formula  space group  case  theory  remark  result  observed
PbSnO$_3$  Cmcm  neutral vacant O site (Va$_{O}$) (site 2 of 2), 30-atom supercell, referenced to the pure elements  r2SCAN+D3(BJ)  -  formation energy 4.3 eV  -
CaHfCu$_7$Hg$_3$  Pm  Ag substitutional on Cu (Ag$_{Cu}$) (site 1 of 7), 14.3% Ag doping  DFT-PBE  -  density of states within about 0.4 eV of the Fermi level 0.480 states/eV per atom  -
TlGaTe$_2$  I4/mcm  -  HSE06@PBE  -  computed smallest direct gap 0.921 eV  -
EuAg$_5$  P6/mmm  -  DFT-r2SCAN  -  magnetic moment 1.2 μB/atom  -
AlSb  F$\bar{4}$3m  (110) slab, 6.6 Å thick layer  DFT-r2SCAN  -  electron affinity 4.9 eV  electron affinity = 3.65 eV (single crystal, (110) face, photoelectric threshold minus gap)
Mg$_2$GeO$_4$  P$\bar{3}$m1  N substitutional on O (N$_{O}$) (site 1 of 2), 1 out of 16  DFT-PBE  doubtful  largest spin moment on one atom 0.476 μB  -
CoPd  C2/m  (100) slab, 8.7 Å thick layer  DFT-PBE  -  density of states within about 0.2 eV of the Fermi level 1.280 states/eV per atom; spin polarisation near the Fermi level -77.36 %; largest spin moment on one atom 2.025 μB  -
Al3PAsSb  Cm  (010) surface, 6.1 Å film  HSE06@PBE  -  computed smallest direct gap 0.922 eV  -
VSi$_3$C$_4$  P3m1  (11$\bar{2}$0) slab, 7.8 Å thick layer  DFT-PBE  -  mean distance to the nearest neighbour 1.847 Å; distance between the film's outermost nuclei 6.290 Å; shortest distance between two atoms 1.771 Å  -
InAl$_2$N$_3$  Cmc2$_1$  (110) slab, 9.8 Å thick layer  DFT-PBE  -  electron affinity 3.8 eV  -
rock-salt ZrN  Fm-3m  As substituting for N, 1 in 16  PET-OMat-S (machine-learned potential)  -  substitution energy 4.5 eV  -
ordered Sn$_{0.25}$Ge$_{0.75}$O$_2$  C222  -  DFT-PBEsol  -  mean electronic relative permittivity 4.134; long-wavelength refractive index (mean over directions) 2.033  -